Simulation summary

- wurtzite ZnO (space group P63mc), N migration by the vacancy mechanism, path: the lowest for long-range travel within one plane, on O's site, paired with a vacancy of O, charge +1: DFT-PBEsol (remark: a rival form or path lies close; not checked against measurements) migration volume ΔV_m = ∂E_m/∂P 0.3 Å^3, ∂E_m/∂ε_biax in the (001) plane, tensile strain positive -7 meV/%, slope of the hopping barrier versus tensile strain for uniaxial loading along [100] -2 meV/%
- zinc-blende InP (space group F-43m), Ru migration by the interstitial mechanism, path: the lowest for long-range travel, charge 0: DD-r²SCAN (remark: a rival form or path lies close; the same calculation in r2SCAN missed its lab check) migration volume ΔV_m = ∂E_m/∂P 1.9 Å^3, biaxial strain sensitivity of the activation energy for migration, (001) plane, tension positive, signed minimum over orientations -18 meV/%, biaxial strain sensitivity of the activation energy for migration, (001) plane, tension positive, signed maximum over orientations 11 meV/%, min. dE_m/dε over orientations (uniaxial stress ∥ [110], tensile ε > 0) -32 meV/%, maximum strain derivative of the migration barrier over orientations, uniaxial stress along [110] (tensile strain positive) 14 meV/%
- W (space group Im-3m), B migration by the interstitial mechanism, path: the lowest for long-range travel: DFT-r2SCAN (remark: the same calculation in PBEsol missed its lab check) migration volume ΔV_m = ∂E_m/∂P 0.9 Å^3, biaxial strain sensitivity of the activation energy for migration, (110) plane, tension positive, signed minimum over orientations -85 meV/%, biaxial strain sensitivity of the activation energy for migration, (110) plane, tension positive, signed maximum over orientations 104 meV/%, min. dE_m/dε over orientations (uniaxial stress ∥ [100], tensile ε > 0) -97 meV/%, maximum strain derivative of the migration barrier over orientations, uniaxial stress along [100] (tensile strain positive) 167 meV/%
- zinc-blende GaAs (space group F-43m), H migration by the interstitial mechanism, path: the lowest for long-range travel, charge +1: DFT-PBEsol (remark: the same calculation in r2SCAN missed its lab check) migration volume ΔV_m = ∂E_m/∂P -6.4 Å^3, biaxial strain sensitivity of the activation energy for migration, (001) plane, tension positive, signed minimum over orientations 19 meV/%, biaxial strain sensitivity of the activation energy for migration, (001) plane, tension positive, signed maximum over orientations 53 meV/%, min. dE_m/dε over orientations (uniaxial stress ∥ [110], tensile ε > 0) 6 meV/%, maximum strain derivative of the migration barrier over orientations, uniaxial stress along [110] (tensile strain positive) 46 meV/%
- rhombohedral LaAlO₃ (space group R3̄c), Hᵢ migration, path: the lowest for long-range travel, charge +1: DFT-HSE06 (remark: rough, as the host's stress is far from linear; a rival form or path lies close; an unconfirmed saddle; not checked against measurements) migration volume ΔV_m = ∂E_m/∂P 0.6 Å^3, ∂E_m/∂ε_biax in the (001) plane, tensile strain positive -7 meV/%, min. dE_m/dε over orientations (uniaxial stress ∥ [100], tensile ε > 0) -82 meV/%, maximum strain derivative of the migration barrier over orientations, uniaxial stress along [100] (tensile strain positive) 47 meV/%
- α-Al2O3 (space group R-3c), Ge migration by the vacancy mechanism, path: the lowest for long-range travel within one plane, on Al's site, paired with a vacancy of Al, charge -2: DFT-PBEsol (remark: a rival form or path lies close; not checked against measurements) migration volume ΔV_m = ∂E_m/∂P 2.0 Å^3, ∂E_m/∂ε_biax in the (001) plane, tensile strain positive 80 meV/%, min. dE_m/dε over orientations (uniaxial stress ∥ [100], tensile ε > 0) -16 meV/%, maximum strain derivative of the migration barrier over orientations, uniaxial stress along [100] (tensile strain positive) 71 meV/%
- HfZrO4 (space group Pc), Ta migration by the interstitial mechanism, an ordered alloy, path: the lowest for long-range travel along one line, charge +2: DFT-HSE06 (remark: a rival form or path lies close; not checked against measurements) migration volume ΔV_m = ∂E_m/∂P 5.1 Å^3
- monoclinic HfO₂ (space group P2₁/c), diffusion of the Sn_Hf-V_Hf complex, path: the lowest for long-range travel along one line, charge -4: DFT-r2SCAN (remark: a rival form or path lies close; not checked against measurements) migration volume ΔV_m = ∂E_m/∂P -1.2 Å^3, ∂E_m/∂ε_biax in the (001) plane, tensile strain positive -250 meV/%, slope of the hopping barrier versus tensile strain for uniaxial loading along [100] -111 meV/%
- β-Si3N4 (space group P63/m), P migration by the vacancy mechanism, path: the lowest for long-range travel along one line, on N's site, paired with a vacancy of N, charge +1: DFT-r2SCAN (remark: a rival form or path lies close; not checked against measurements) migration volume ΔV_m = ∂E_m/∂P 2.0 Å^3, ∂E_m/∂ε_biax in the (001) plane, tensile strain positive -47 meV/%, min. dE_m/dε over orientations (uniaxial stress ∥ [100], tensile ε > 0) -151 meV/%, maximum strain derivative of the migration barrier over orientations, uniaxial stress along [100] (tensile strain positive) 73 meV/%
- wurtzite GaN, Bᵢ migration, path: the lowest for long-range travel within one plane, charge +3: DFT-HSE06 (remark: a rival form or path lies close; not checked against measurements) migration volume ΔV_m = ∂E_m/∂P 1.1 Å^3, ∂E_m/∂ε_biax in the (001) plane, tensile strain positive -58 meV/%, min. dE_m/dε over orientations (uniaxial stress ∥ [100], tensile ε > 0) -61 meV/%, maximum strain derivative of the migration barrier over orientations, uniaxial stress along [100] (tensile strain positive) 27 meV/%
- InGaZnO₄ (space group P2/m), Nᵢ migration, with its cations ordered, path: the lowest for long-range travel along one line, charge -1: DFT-HSE06 (remark: a rival form or path lies close; not checked against measurements) migration volume ΔV_m = ∂E_m/∂P -0.1 Å^3, ∂E_m/∂ε_biax in the (001) plane, tensile strain positive 86 meV/%, slope of the hopping barrier versus tensile strain for uniaxial loading along [100] 21 meV/%
- bcc Mo, diffusion of the Ge_Mo-V_Mo complex, path: the lowest for long-range travel: RPBE (remark: the same calculation in PBEsol missed its lab check) migration volume ΔV_m = ∂E_m/∂P 0.1 Å^3, biaxial strain sensitivity of the activation energy for migration, (110) plane, tension positive, signed minimum over orientations -48 meV/%, biaxial strain sensitivity of the activation energy for migration, (110) plane, tension positive, signed maximum over orientations 41 meV/%, min. dE_m/dε over orientations (uniaxial stress ∥ [100], tensile ε > 0) -18 meV/%, maximum strain derivative of the migration barrier over orientations, uniaxial stress along [100] (tensile strain positive) 8 meV/%
- zinc-blende ZnS, diffusion of the O_S-V_S complex, path: the lowest for long-range travel, charge 0: DFT-r2SCAN (remark: a rival form or path lies close; not checked against measurements) migration volume ΔV_m = ∂E_m/∂P 40.3 Å^3, biaxial strain sensitivity of the activation energy for migration, (001) plane, tension positive, signed minimum over orientations -221 meV/%, biaxial strain sensitivity of the activation energy for migration, (001) plane, tension positive, signed maximum over orientations -105 meV/%, min. dE_m/dε over orientations (uniaxial stress ∥ [110], tensile ε > 0) -147 meV/%, maximum strain derivative of the migration barrier over orientations, uniaxial stress along [110] (tensile strain positive) -41 meV/%
- Rh (space group Fm3̄m), migration of the rhodium vacancy, path: a nearest-neighbour hop: DFT-r2SCAN (remark: the same calculation in PBEsol missed its lab check) migration volume ΔV_m = ∂E_m/∂P 3.0 Å^3, biaxial strain sensitivity of the activation energy for migration, (111) plane, tension positive, signed minimum over orientations -92 meV/%, biaxial strain sensitivity of the activation energy for migration, (111) plane, tension positive, signed maximum over orientations -61 meV/%, min. dE_m/dε over orientations (uniaxial stress ∥ [100], tensile ε > 0) -130 meV/%, maximum strain derivative of the migration barrier over orientations, uniaxial stress along [100] (tensile strain positive) 34 meV/%
- zinc-blende GaP (space group F-43m), As migration by the interstitial mechanism, path: the lowest for long-range travel, charge -1: DFT-r2SCAN (remark: a rival form or path lies close; not checked against measurements) migration volume ΔV_m = ∂E_m/∂P -0.7 Å^3, biaxial strain sensitivity of the activation energy for migration, (001) plane, tension positive, signed minimum over orientations -41 meV/%, biaxial strain sensitivity of the activation energy for migration, (001) plane, tension positive, signed maximum over orientations 95 meV/%, min. dE_m/dε over orientations (uniaxial stress ∥ [110], tensile ε > 0) -26 meV/%, maximum strain derivative of the migration barrier over orientations, uniaxial stress along [110] (tensile strain positive) 120 meV/%
- rutile GeO₂ (space group P4₂/mnm), Fᵢ migration, path: the lowest for long-range travel along one line, charge +1: DFT-HSE06 (remark: a rival form or path lies close; not checked against measurements) migration volume ΔV_m = ∂E_m/∂P -1.8 Å^3, ∂E_m/∂ε_biax in the (001) plane, tensile strain positive 65 meV/%, min. dE_m/dε over orientations (uniaxial stress ∥ [100], tensile ε > 0) 15 meV/%, maximum strain derivative of the migration barrier over orientations, uniaxial stress along [100] (tensile strain positive) 21 meV/%
- C54 TiSi2 (space group Fddd), Ag migration by the vacancy mechanism, path: the lowest for long-range travel along one line, on Ti's site, paired with a vacancy of Ti: RPBE (remark: a rival form or path lies close; not checked against measurements) migration volume ΔV_m = ∂E_m/∂P 9.0 Å^3, ∂E_m/∂ε_biax in the (001) plane, tensile strain positive -124 meV/%, slope of the hopping barrier versus tensile strain for uniaxial loading along [100] -73 meV/%
- Nb (space group Im3̄m), Nᵢ migration, path: the lowest for long-range travel: DFT-r2SCAN (remark: an unconfirmed saddle; the same calculation in PBEsol missed its lab check) migration volume ΔV_m = ∂E_m/∂P 2.4 Å^3, biaxial strain sensitivity of the activation energy for migration, (110) plane, tension positive, signed minimum over orientations -35 meV/%, biaxial strain sensitivity of the activation energy for migration, (110) plane, tension positive, signed maximum over orientations 34 meV/%, min. dE_m/dε over orientations (uniaxial stress ∥ [100], tensile ε > 0) -32 meV/%, maximum strain derivative of the migration barrier over orientations, uniaxial stress along [100] (tensile strain positive) 41 meV/%
- hcp Ru (space group P6₃/mmc), diffusion of the Zr_Ru-V_Ru complex, path: the lowest for long-range travel: DFT-r2SCAN (remark: a rival form or path lies close; the same calculation in PBEsol missed its lab check) migration volume ΔV_m = ∂E_m/∂P 3.0 Å^3, ∂E_m/∂ε_biax in the (001) plane, tensile strain positive -75 meV/%, min. dE_m/dε over orientations (uniaxial stress ∥ [100], tensile ε > 0) -72 meV/%, maximum strain derivative of the migration barrier over orientations, uniaxial stress along [100] (tensile strain positive) 28 meV/%
- diamond cubic Si (space group Fd-3m), Sn migration by the interstitial mechanism, path: the lowest for long-range travel, charge +2: DFT-HSE06 (remark: the same calculation in r2SCAN missed its lab check) migration volume ΔV_m = ∂E_m/∂P -2.4 Å^3, ∂E_m/∂ε_biax in the (001) plane, tensile strain positive 19 meV/%, min. dE_m/dε over orientations (uniaxial stress ∥ [110], tensile ε > 0) -28 meV/%, maximum strain derivative of the migration barrier over orientations, uniaxial stress along [110] (tensile strain positive) 45 meV/%
- C (space group Fd-3m), Cu migration by the interstitial mechanism, path: the lowest for long-range travel, charge 0: DFT-PBEsol (remark: a rival form or path lies close; the same calculation in r2SCAN missed its lab check) migration volume ΔV_m = ∂E_m/∂P -0.9 Å^3, biaxial strain sensitivity of the activation energy for migration, (001) plane, tension positive, signed minimum over orientations 32 meV/%, biaxial strain sensitivity of the activation energy for migration, (001) plane, tension positive, signed maximum over orientations 52 meV/%, min. dE_m/dε over orientations (uniaxial stress ∥ [110], tensile ε > 0) -170 meV/%, maximum strain derivative of the migration barrier over orientations, uniaxial stress along [110] (tensile strain positive) 202 meV/%
- MnP-type NiSi (space group Pnma), diffusion of the Co_Ni-V_Ni complex, path: the lowest for long-range travel along one line: RPBE (remark: a rival form or path lies close; not checked against measurements) migration volume ΔV_m = ∂E_m/∂P 2.2 Å^3, ∂E_m/∂ε_biax in the (001) plane, tensile strain positive -102 meV/%, slope of the hopping barrier versus tensile strain for uniaxial loading along [100] -38 meV/%
- 4H-SiC, Taᵢ migration, path: the lowest for long-range travel within one plane, charge 0: DFT-HSE06 (remark: a rival form or path lies close; not checked against measurements) migration volume ΔV_m = ∂E_m/∂P 3.7 Å^3
- cubic In₂O₃, Geᵢ migration, path: the lowest for long-range travel, charge +4: DFT-PBEsol (remark: depends on the cell's size; a rival form or path lies close; not checked against measurements) migration volume ΔV_m = ∂E_m/∂P -4.2 Å^3, biaxial strain sensitivity of the activation energy for migration, (001) plane, tension positive, signed minimum over orientations -156 meV/%, biaxial strain sensitivity of the activation energy for migration, (001) plane, tension positive, signed maximum over orientations 178 meV/%, min. dE_m/dε over orientations (uniaxial stress ∥ [110], tensile ε > 0) -90 meV/%, maximum strain derivative of the migration barrier over orientations, uniaxial stress along [110] (tensile strain positive) 186 meV/%
- w-AlN, Crᵢ migration, path: the lowest for long-range travel within one plane, charge +3: DFT-r2SCAN (remark: a rival form or path lies close; not checked against measurements) migration volume ΔV_m = ∂E_m/∂P 4.0 Å^3
- Al (space group Fm-3m), O migration by the interstitial mechanism, path: the lowest for long-range travel: DFT-PBEsol (remark: this method missed its lab check) migration volume ΔV_m = ∂E_m/∂P 2.1 Å^3, biaxial strain sensitivity of the activation energy for migration, (111) plane, tension positive, signed minimum over orientations -18 meV/%, biaxial strain sensitivity of the activation energy for migration, (111) plane, tension positive, signed maximum over orientations -6 meV/%, min. dE_m/dε over orientations (uniaxial stress ∥ [100], tensile ε > 0) -19 meV/%, maximum strain derivative of the migration barrier over orientations, uniaxial stress along [100] (tensile strain positive) 28 meV/%
- osbornite (TiN), diffusion of the W_Ti-V_Ti complex, path: the lowest for long-range travel: DFT-PBEsol (remark: a rival form or path lies close; not checked against measurements) migration volume ΔV_m = ∂E_m/∂P 7.1 Å^3, biaxial strain sensitivity of the activation energy for migration, (001) plane, tension positive, signed minimum over orientations -404 meV/%, biaxial strain sensitivity of the activation energy for migration, (001) plane, tension positive, signed maximum over orientations -116 meV/%, min. dE_m/dε over orientations (uniaxial stress ∥ [100], tensile ε > 0) -168 meV/%, maximum strain derivative of the migration barrier over orientations, uniaxial stress along [100] (tensile strain positive) 71 meV/%
- fcc Cu, diffusion of the Si_Cu-V_Cu complex, path: the lowest for long-range travel: DFT-r2SCAN (remark: a rival form or path lies close; the same calculation in PBEsol missed its lab check) migration volume ΔV_m = ∂E_m/∂P 2.0 Å^3, biaxial strain sensitivity of the activation energy for migration, (111) plane, tension positive, signed minimum over orientations -40 meV/%, biaxial strain sensitivity of the activation energy for migration, (111) plane, tension positive, signed maximum over orientations -14 meV/%, min. dE_m/dε over orientations (uniaxial stress ∥ [100], tensile ε > 0) -54 meV/%, maximum strain derivative of the migration barrier over orientations, uniaxial stress along [100] (tensile strain positive) 22 meV/%
- zircon-type ZrSiO₄, Asᵢ migration, path: the lowest for long-range travel along one line, charge -1: DFT-r2SCAN (remark: a rival form or path lies close; not checked against measurements) migration volume ΔV_m = ∂E_m/∂P 2.2 Å^3, ∂E_m/∂ε_biax in the (001) plane, tensile strain positive -69 meV/%, slope of the hopping barrier versus tensile strain for uniaxial loading along [100] -33 meV/%
- diamond-cubic Ge (space group Fd3̄m), diffusion of the Se_Ge-V_Ge complex, path: the lowest for long-range travel, charge -2: DFT-PBEsol (remark: the same calculation in r2SCAN missed its lab check) migration volume ΔV_m = ∂E_m/∂P -2.6 Å^3, biaxial strain sensitivity of the activation energy for migration, (001) plane, tension positive, signed minimum over orientations 4 meV/%, biaxial strain sensitivity of the activation energy for migration, (001) plane, tension positive, signed maximum over orientations 18 meV/%, min. dE_m/dε over orientations (uniaxial stress ∥ [110], tensile ε > 0) -22 meV/%, maximum strain derivative of the migration barrier over orientations, uniaxial stress along [110] (tensile strain positive) 38 meV/%
- fcc Ir (space group Fm3̄m), diffusion of the Ag_Ir-V_Ir complex, path: the lowest for long-range travel: DFT-PBEsol (remark: this method missed its lab check) migration volume ΔV_m = ∂E_m/∂P 3.3 Å^3, biaxial strain sensitivity of the activation energy for migration, (111) plane, tension positive, signed minimum over orientations -158 meV/%, biaxial strain sensitivity of the activation energy for migration, (111) plane, tension positive, signed maximum over orientations -77 meV/%, min. dE_m/dε over orientations (uniaxial stress ∥ [100], tensile ε > 0) -194 meV/%, maximum strain derivative of the migration barrier over orientations, uniaxial stress along [100] (tensile strain positive) 63 meV/%
- face-centered cubic Au, migration of the gold vacancy, path: a nearest-neighbour hop: DFT-PBEsol (remark: this method missed its lab check) migration volume ΔV_m = ∂E_m/∂P 2.7 Å^3, biaxial strain sensitivity of the activation energy for migration, (111) plane, tension positive, signed minimum over orientations -27 meV/%, biaxial strain sensitivity of the activation energy for migration, (111) plane, tension positive, signed maximum over orientations -11 meV/%, min. dE_m/dε over orientations (uniaxial stress ∥ [100], tensile ε > 0) -53 meV/%, maximum strain derivative of the migration barrier over orientations, uniaxial stress along [100] (tensile strain positive) 23 meV/%